Bi<sub>2</sub>SbAsS<sub>3</sub>Te<sub>3</sub>, freestanding sheet by DFT-HSE06 (remark: doubtful: it includes the strain energy of another functional's geometry) → alloy formation energy referenced to the corresponding Bi<sub>2</sub>Sb<sub>2</sub>S<sub>3</sub>Te<sub>3</sub> and Bi<sub>2</sub>As<sub>2</sub>S<sub>3</sub>Te<sub>3</sub> sheets 1.783 meV atom⁻¹